Computed values

the rhombohedral ScLuO2(11-20) surface in No. 166 (5.2 Å thick layer) was studied in hybrid DFT (HSE06) (remark: doubtful), where its work function equals 2.7 eV.
The (001) surface of V in Pm-3n (8.9 Å film) was studied in DFT (PBEsol), where its work function equals 4.4 eV. As measured, V (Im-3m) has a work function of 4.44 eV (contact potential).
the cubic WVNb2(110) surface in No. 225 (9.0 Å thick layer) was studied in DFT (PBEsol), where its work function equals 4.7 eV.
Within DFT (r2SCAN), the (001) surface of HfIn2 in I41/amd (13.4 Å film) is found to have a work function of 3.9 eV.
The (101) surface of VPd3Cu2 in P4/mmm (13.2 Å film) was studied in DFT (PBEsol), where its work function equals 4.6 eV.
Within hybrid DFT (HSE06), the rhombohedral RhLa2(11-20) surface in No. 166 (10.6 Å thick layer) is found to have a work function of 2.9 eV.
The (110) surface of PtCuAl in F-43m (4.1 Å film) was studied in r2SCAN+SOC, where its work function equals 4.6 eV.
Within DFT (PBEsol), the monoclinic Zn4Cu2Y3(001) surface in No. 12 (7.6 Å thick layer) is found to have a work function of 3.6 eV.
the trigonal Cu2Rh(0001) surface in No. 164 (6.3 Å thick layer) was studied in DFT (r2SCAN), where its work function equals 5.1 eV.
the tetragonal In3AuTi4(110) surface in No. 123 (10.4 Å thick layer) was studied in hybrid DFT (HSE06), where its work function equals 4.1 eV.
Within DFT-LDA, the (100) surface of Au8InSn2 in C2/m (7.4 Å film) is found to have a work function of 4.7 eV.
A (100) film of W2RuNi (about 8 Å thick ({110} on the underlying tetragonal axes), with Ir for the outermost Ni) was studied in DFT (r2SCAN), where its work function equals 4.9 eV.